First-principles data

1. InGaZnO₄ with an amorphous structure, O atom (neighbours Ga at 1.81 Å (which has 3 O), Zn at 2.06 Å (4 O), In at 2.19 Å (5 O); 2.81 Å from the defect) at an O vacancy (charge +1; the missing O was bonded to 1 In, 1 Ga and 2 Zn; nearest metals Ga at 1.8 Å, Zn at 2.1 Å, Zn at 2.1 Å, In at 2.7 Å and In at 3.2 Å): r2SCAN (remark: not checked against measurements; a learned potential made the glass; this form is never the stable one in HSE06) isotropic ¹⁷O hyperfine coupling -55.0 MHz, principal ¹⁷O hyperfine value (smallest in size) -38.6 MHz, principal ¹⁷O hyperfine value (middle in size) -39.4 MHz, principal ¹⁷O hyperfine value (largest in size) -86.9 MHz